First-principles data

formula	space group	system	functional	remark	result
O vacancy near the interface of SiO2 on the (0001) and (000-1) faces of 4H-SiC	-	2.6 Å into the amorphous SiO2 from interface 1, the Si face, (0001), of 4H-SiC against SiO2	HSE06	one site in one model; a metastable level; the carrier is trapped on other atoms nearby; this method missed its lab check	ε(+2/+1) − E_VBM, 4H-SiC 1.13 eV; ε(+1/0) − E_VBM, 4H-SiC 0.14 eV
H abstraction from adsorbed Ru(acac)2(CO)2, giving Ru(CH3C(O)CHC(CH2)O)(acac)(CO)2* and H*, on ruthenium(0001) bearing a CO precoverage of 5.7 nm⁻²	-	1.59 nm² cell, acac: acetylacetonate	RPBE//rev-vdW-DF2	any barrier to entering the layer is left out	transition-state energy relative to the gas-phase reactant 2.07 eV
α-Al2O3	R-3c	Hf on Al's site next to a vacancy of Al, charge -3, spin 1/2, about C1 symmetry, nucleus: Al with 6 O at 1.81 to 2.03 Å, 3.57 Å from the atom with the most spin	PBEsol on HSE06 geometries	the sign means little, as η is near 1	²⁷Al quadrupolar coupling constant -4.49 MHz
polar orthorhombic (Pca21) Hf0.5Zr0.5O2 with Sn on 6.25% of the cation sites	-	(111) film at 0% biaxial strain, one quasi-random Hf15Zr15Sn2O64 cell, uniform polarization reversal with oxygen crossing the cation planes, through Pbcm	HSE06 on r2SCAN+rVV10 geometries	not checked against measurements	ferroelectric switching barrier 182.0 meV per formula unit
interstitial H in amorphous Ga-Zn oxide (Ga:Zn = 1:5)	-	150-atom sample no. 5	HSE06 (relaxed in HSE06) + transition-state theory with r2SCAN prefactors	a learned potential made the glass; the activation energy is too high, to judge by measurements	log10 D (cm²/s) at 100 °C, q = +1 -17.8
a shorted capacitor of polar (Pca21) Hf0.5Zr0.5O2 (001) between Mo(110) electrodes	-	8 cation planes thick, ordered alloy, at -1% biaxial strain, bcc Mo strained to fit the film, abrupt single-domain model, polarization counted from cubic fluorite	PBEsol with a finer k-mesh on r2SCAN+rVV10 geometries	the same calculation in r2SCAN+rVV10 missed its lab check; includes any change in the interface's bonding	ΔφBn on switching P from pointing toward the electrode to pointing away from it -0.20 eV
N vacancy with added H and F near the interface of Si3N4 on the polar faces of GaN	-	1.4 Å into the GaN from interface 1, the Ga face, (0001), of GaN against Si3N4	HSE06	one site in one model; this method missed its lab check	Fermi contact coupling of 69Ga at the atom carrying the most spin, charge state +2 2700.7 MHz
a-In-Ga-O (cation ratio In:Ga = 1:5)	-	H atom (of a hydroxyl; nearest O at 0.989 and 1.79 Å; its O has Ga at 1.86 Å (which has 4 O), In at 2.32 Å (4 O)) at interstitial H (charge -1; as a hydroxyl; nearest metals Ga at 2.4 Å, In at 2.6 Å, Ga at 2.7 Å, Ga at 2.9 Å and Ga at 2.9 Å)	LAK on r2SCAN geometries	such values missed their lab check, which had only other elements; a learned potential made the glass; metals trap two of the electrons, and in HSE06 such forms are almost never as stable as charge +1	electric quadrupole coupling constant C_Q of the ²H nucleus 0.219 MHz; asymmetry parameter of the nuclear quadrupole interaction 0.13
WSi2	I4/mmm	C11b structure, in tension along [111], other stresses relaxed	r2SCAN	past the first instability in r2SCAN	Cauchy stress at 12.5% tensile strain 39.3 GPa; Cauchy stress at 15% tensile strain 41.5 GPa; Cauchy stress at 17.5% tensile strain 42.1 GPa; Cauchy stress at 18.1% tensile strain 41.9 GPa; Cauchy stress at 18.8% tensile strain 41.5 GPa; Cauchy stress at 19.4% tensile strain 40.9 GPa
SiO2/Si(001) stack stretched biaxially by 1.5%	-	Si atom (bonded to 3 Si at 2.41 to 2.52 Å; 1.8 Å from the defect's centre; 8.4 Å into the Si from the interface) at a Si vacancy (charge -1; spin moment 1 μB; 7.6 Å into the Si from the interface) in a stack	PBEsol ΔSCF on HSE06 geometries	atoms' shifts narrowly missed their lab check; one small model of the interface; the frozen core made Si's shifts 12% too large in test molecules	initial-state component of the Si 2p binding-energy shift, referenced to the average peak position inside the pristine silicon 0.40 eV; Si 2p XPS shift, screening part (ref. average peak position inside defect-free silicon) -0.33 eV
a-In-Ga-O (cation ratio In:Ga = 2:1)	-	O atom (neighbours Ga at 1.99 Å (which has 6 O), In at 2.22 Å (4 O), In at 2.23 Å (6 O), In at 2.36 Å (4 O); 2.64 Å from the defect) at interstitial H (charge -1; as H on metal; nearest metals In at 1.8 Å, In at 2.0 Å, Ga at 2.4 Å, Ga at 3.3 Å and Ga at 3.6 Å)	r2SCAN	such values missed their lab check; a learned potential made the glass; usually not the lowest form at this charge; the sign means little, as η is near 1	¹⁷O NMR quadrupolar coupling parameter C_Q -2.75 MHz; asymmetry parameter of the nuclear quadrupole interaction 0.97
α-quartz O2Si	-	Ga_Si-Ga_Si complex, in its lowest form at each charge	DD-r2SCAN	not checked against measurements	acceptor ionization energy (0/−1) 2.63 eV; pressure coefficient of the (0/-1) transition level relative to the valence band maximum -20 meV/GPa; linear pressure coefficient of E_CBM − ε(0/-1) 149 meV/GPa
gas-phase reaction cyclo[CH2CH2CHCHCHCHCHCH] → cyclo[CH2CHCHCHCHCHCHCH] + H	-	-	a collision-limit estimate on r2SCAN-D4//PBE0-D3(BJ) with Lindemann falloff	not checked against measurements	log k upper limit (base 10, k in s⁻¹) at 300 °C and 100 Pa N2 -2.6
bilayer of α-In2Se3-type Ga2Te3 (fourfold side down) in AbBcA BcCaB stacking	-	sites lettered from the bottom, anions in capitals	rev-vdW-DF2	not checked against measurements; rough, as the gap is nearly or fully closed; a layer's own planes slip at some shifts, so it may keep its form only by symmetry; sensitive to the choice of valence shells	vertical distance between the nearest atomic planes of adjacent layers 3.182 Å
non-defective Si-O bond near the SiO2-on-GaN(1-100) interface	-	1.3 Å into the amorphous SiO2 from interface 1, total charge 0, reaction: among the atoms of Si-O + a free H atom, a step that forms O-H	LC-ωPBE	one path at one site in one model; a more direct path may be much lower; not checked against measurements	activation barrier in the forward direction 1.47 eV
reaction Ru(Me-amd)2(CO)2* → Ru(Me-amd)2(CO)* + CO* on Al-terminated RuAl(100) precovered with 22.3 Ru per nm²	-	1.61 nm² cell, Me-amd: N,N'-dimethylacetamidinate	optB88-vdW//rev-vdW-DF2	the same calculation in rev-vdW-DF2 missed its lab check on clean surfaces' barriers; an adsorbed state may be short-lived; the program warned about an electronic state; the search may have missed a lower arrangement of the layer	energy barrier for the surface reaction from the adsorbed initial state 0.30 eV
single W adatom at an A step (with a square microfacet) of Rh(111)	-	-	PBEsol	the adatom is metastable, as it's lower once it enters or rearranges the surface	dNN(Rh) at the step foot 2.38 Å; qB at the foot of the step 0.84 e; size of the Hirshfeld local spin moment at the step foot 0.00 μ_B
m-HfO2(010) between W(110) electrodes	-	O atom (bonded to 4 Hf at 2.15 to 2.74 Å; 2.0 Å from the defect's centre; 3.9 Å into the monoclinic HfO2(010) from the electrode's outer plane) at an O vacancy (4.4 Å into the monoclinic HfO2(010) from the electrode's outer plane) in a stack	r2SCAN	one small model of the interface; a lower structure may be missing	q_Bader(O) in the ground state -1.42 e; screening charge (electrons gained) on the core-hole atom in bands within roughly 1 eV of EF 0.01
Ir(111) (clean surface)	-	Ta atom (in C8H24N4Ta; bonded to 4 N, and to 2 Ir of the surface) of the adsorbed product of the step Ta(NMe2)5 → Ta(NMe2)4* + NMe2*, coverage 0.98 per nm²	r2SCAN+rVV10	the product may have lower forms	length of the shortest tantalum–nitrogen bond 2.02 Å; longest Ta–N bond length 2.31 Å; length of the shortest bond from tantalum to surface iridium 2.66 Å; d_max(Ta–Ir) to the surface 2.70 Å; z coordinate relative to the highest non-hydrogen atom of the slab without adsorbate 2.4 Å
Al3Nb	I4/mmm	D022 structure, under a constant hydrostatic tension of 2 GPa, in tension along [100], other stresses relaxed, stress and strain counted from the hydrostatic state	r2SCAN	past the first instability in r2SCAN	shortest interatomic distance d(Nb–Al) at the highest stress for pairs that were neighbours before straining 2.79 Å; maximum Nb–Al bond length at peak stress (bonds as defined in the unstrained crystal) 3.13 Å; shortest Al–Al bond length at peak stress among bonds present in the unstrained crystal 2.85 Å; longest Al–Al bond length at peak stress (bonds as defined in the unstrained crystal) 3.08 Å
interstitial H near the interface of SiO2 on Si0.75Ge0.25(001) strained to Si	-	0.9 Å into the amorphous SiO2 from interface 2, bonded to 1 O at charge +1, bonded to 1 Si at charge -1, Fermi level at the VBM of Si0.75Ge0.25, against H2 molecules	r2SCAN	one site in one model; a lower state of another sort isn't counted; not checked against measurements	E_form(q = -1) 1.65 eV
ruthenium interstitial in amorphous WO3	-	Fermi level at mid-gap	r2SCAN+rVV10 on r2SCAN geometries	not checked against measurements; a learned potential made the glass	most stable charge state 3 e
Y_W + H adatom pair in a suspended 2H-WS2 monolayer	-	-	HSE06	the same atoms are lower as another defect; such sites, shapes and spins missed their lab check	atomic charge of Y by Bader partitioning, total charge -1 1.74 e; H–S bond length to the nearest neighbor (q = -1) 1.35 Å; z(H) − z(outer atomic plane), charge state q = -1 1.16 Å; atomic charge of H by Bader partitioning, total charge -1 0.06 e; μ_spin, net, at charge -2 0.0 μ_B; Y–H bond length to the nearest neighbor (q = -2) 2.18 Å
In-Ga-Zn oxide (amorphous, 3:1:1 metal atomic ratio)	-	H atom (neighbours In at 1.83 Å (which has 5 O), In at 1.97 Å (4 O); nearest O at 2.79 and 2.79 Å) at an O vacancy holding one H (charge 0; as H on metal; the missing O was bonded to 3 In; nearest metals In at 2.0 Å, In at 2.1 Å, In at 2.1 Å, Ga at 3.5 Å and In at 3.8 Å)	r2SCAN	a learned potential made the glass; it may ionize in a larger cell; this form is never the stable one in HSE06	integrated s spin density within the atom's PAW sphere 0.024 electrons